{"compound": "Al5Ga3PAs7", "space_group": "Cm", "method": "MACE-MPA-0 (machine-learned potential)", "bulk modulus [GPa]": 78}
{"compound": "Ti2BiAlO6", "space_group": "R3", "method": "PBEsol", "calculated band gap [eV]": 0.00}
{"compound": "KFe2As2", "space_group": "I4/mmm", "method": "r2SCAN", "net magnetic moment [μB/atom]": 0.48}
{"compound": "Bi2Sb2SeS3Te2", "system": "neutral missing Te atom (next to 2 Bi and 4 Sb) in a sheet, 20-atom supercell", "method": "PBE", "remark": "doubtful", "work function [eV]": 5.00}
{"compound": "Co3Pd4", "space_group": "C2/m", "system": "(100) surface, 15.7 Å film", "method": "PBEsol", "density of states within about 0.2 eV of the Fermi level [states/eV per atom]": 1.094, "spin polarisation near the Fermi level [%]": -76.50, "largest spin moment on one atom [μB]": 1.978}
{"compound": "SrCaPCl", "space_group": "P4/mmm", "system": "(1 1 0) face, slab thickness = 9.1 Å", "method": "MACE-MPA-0+D3(BJ) (machine-learned potential)", "surface energy [J/m2]": 0.52}
{"compound": "Hf3SSe5", "space_group": "P3m1", "system": "Sn substituting for Hf (site 1 of 3), 1 in 12", "method": "PBE", "remark": "doubtful: it includes the strain energy of another functional's geometry", "substitution energy [eV]": 3.96}
{"compound": "BeGeAs2", "space_group": "R3m", "system": "(11-20) surface, 5.7 Å film", "method": "PW91", "remark": "doubtful: it includes the strain energy of another functional's geometry", "surface energy [J/m2]": 0.72}
{"compound": "TaNbVN3", "space_group": "P3m1", "system": "Na substituting for Ta, 1 in 4", "method": "r2SCAN", "lattice constant a [Å]": 2.903, "lattice constant c [Å]": 8.324, "mean distance from the doped site to its 6 nearest neighbours [Å]": 2.273, "change in volume per atom [%]": -0.099}
{"compound": "Sn3ZnO4", "space_group": "Pm-3m", "method": "MACE-MPA-0 (machine-learned potential)", "volume [Å³/atom]": 15.9}
{"compound": "SiGe7", "space_group": "R3", "method": "GFN1-xTB (tight binding)", "density of states within about 0.4 eV of the Fermi level [states/eV per atom]": 0.197, "energy of mixing from Si and Ge in the Ia-3 structure [meV/atom]": -23.23}
{"compound": "orthorhombic iridium monosilicide", "method": "r2SCAN", "density of states within about 0.2 eV of the Fermi level [states/eV per atom]": 0.368}